* strontium stannate (Cmcm): HSE06 theoretical largest gap near E$_{F}$ 4.131 eV, theoretical ε(lowest unoccupied) − ε(highest occupied) 4.131 eV [experiment: SrSnO3 (perovskite, Pnma): optical gap 4.06 eV]